Compound  System  Functional  Remark  Result
substitutional Cl on the O site in amorphous Ga-Zn-O (Ga:Zn = 1:1)  at an O site with original bond lengths of 1.84 and 1.86 Å (Ga–O) and 1.94 Å (Zn–O)  HISS  a learned potential made the glass; not checked against measurements; one site in one model; includes a lasting rearrangement of the glass  O vacancy filling energy relative to ½Cl2 (q = 0 empty, q = +1 filled, E_F at the CBM, negative if exothermic) -0.80 eV
single Cl-for-O substitution in an amorphous oxide with cation composition In:Ga:Zn = 10:1:1  site: O, original bonds: O–In 2.01 Å, O–In 2.12 Å, O–In 2.14 Å  hybrid DFT (HSE06)  a learned potential made the glass; not checked against measurements; one site in one model; includes a lasting rearrangement of the glass  O vacancy filling energy relative to ½Cl2 (q = 0 empty, q = +1 filled, E_F at the CBM, negative if exothermic) -1.71 eV; O vacancy filling energy relative to ½Cl2 (q = +2 empty, q = +1 filled, E_F at the CBM, negative if exothermic) -2.00 eV